First-principles data

[MACE-MPA-0 (machine-learned potential)] Fe-Rh-In compound FeRh2In (space group P4/mmm), -4.5% uniaxial strain along [100], other dimensions held (remark: without LO-TO splitting): ω_max(Γ) = 218 cm⁻¹
[rVV10] ottemannite Sn2S3 (space group Pnma), -1.5% biaxial strain in the (001) plane (remark: without LO-TO splitting): ω_max(Γ) = 296 cm⁻¹
[HSE12] HgIn4Sb4S (space group R3m), +2% uniaxial strain along [1-100]: theoretical bandgap energy = 0.37 eV
[DFT (PBEsol)] Mg-Co-Sn compound Mg2CoSn (space group P6_3/mmc), +1% uniaxial strain along [11-20]: lowest optical phonon frequency at Γ (imaginary shown as negative) = 80.88 cm⁻¹
[rev-vdW-DF2] YWN3 (yttrium tungsten nitride) (space group R3c), -3% uniaxial strain along [11-20], other dimensions held: theoretical bandgap energy = 1.43 eV
[AM05] Lu-Pt-Al compound Lu2PtAl (space group Amm2) (remark: doubtful: it includes the strain energy of another functional's geometry): E_f = -0.76 eV/atom
[MACE-MPA-0 (machine-learned potential)] Pd-Au-Ni-Sn compound PdAuNiSn2 (space group P3m1): atomic volume = 18.9 A^3/atom
[PBEsol+SOC] Ba-La-Zn-In compound BaLaZn3In (space group P3m1): density of electronic states g(E) within roughly 0.2 eV on either side of the Fermi level = 0.792 states/eV per atom